Calculated properties

Cd(C4H4N2)(SCN)2 (C2/m) by r2SCAN -> ε_elec from r2SCAN 3.05
Ga10Ge2O19 (Pm) by r2SCAN -> ε_elec from r2SCAN 3.27
AgGaGe2Se6 (Cc) by r2SCAN -> ε_elec from r2SCAN 6.56
tetragonal InTlSe2 by r2SCAN -> ε_elec from r2SCAN 7.95
Cu2ZnIn2S5 (Cm) by r2SCAN -> ε_elec from r2SCAN 8.13
As4Se3 (Pnma) by r2SCAN -> ε_elec from r2SCAN 6.48
SrGeO3 (P-1) by r2SCAN -> ε_elec from r2SCAN 3.01
Ga2GeS (I-42d) by r2SCAN -> ε_elec from r2SCAN 11.11
Rb2Ga2B2P4O18H2 (P-1) by r2SCAN -> ε_elec from r2SCAN 2.62
spinel Rh2MgO4 by r2SCAN -> ε_elec from r2SCAN 6.06
La4Ra3O9 (Cc) by r2SCAN -> ε_elec from r2SCAN 4.34
SnGaLiSe4 (I-4) by r2SCAN -> ε_elec from r2SCAN 6.17
PbK2Cl4 (Pbam) by r2SCAN -> ε_elec from r2SCAN 2.90
GaInTeSe (P-6m2) by r2SCAN -> ε_elec from r2SCAN 8.08
Be2Si2AsP3 (C2) by r2SCAN -> ε_elec from r2SCAN 8.94
ilmenite-type LiAsO3 by r2SCAN -> ε_elec from r2SCAN 3.43
CaSr2P2 (Pnma) by r2SCAN -> ε_elec from r2SCAN 7.35
In2CuNaTe4 (I-4) by r2SCAN -> ε_elec from r2SCAN 8.72
Al2Cu2TeSe3 (C2) by r2SCAN -> ε_elec from r2SCAN 7.43
InNb3O9 (Cc) by r2SCAN -> ε_elec from r2SCAN 5.17
InSeS (P21/c) by r2SCAN -> ε_elec from r2SCAN 7.59
CdC5N4H5Cl3 (P21/c) by r2SCAN -> ε_elec from r2SCAN 3.26
Sn7TiO16 (Immm) by r2SCAN -> ε_elec from r2SCAN 4.38
VKO3 (Pbcm) by r2SCAN -> ε_elec from r2SCAN 3.22
PtK2Se2 (Immm) by r2SCAN -> ε_elec from r2SCAN 5.56
α-Mg2V2O7 (P21/c) by r2SCAN -> ε_elec from r2SCAN 3.57
K2TiO3 (Pnma) by r2SCAN -> ε_elec from r2SCAN 2.86
W2Ba3O9 (R-3m) by r2SCAN -> ε_elec from r2SCAN 4.49
SnInAgS4 (Imma) by r2SCAN -> ε_elec from r2SCAN 7.45
SbB3O6 (C2) by r2SCAN -> ε_elec from r2SCAN 3.32
Pb3BaO4 (P-62c) by r2SCAN -> ε_elec from r2SCAN 5.47
ordered TlSe0.5S0.5 (Fmmm) by r2SCAN -> ε_elec from r2SCAN 9.02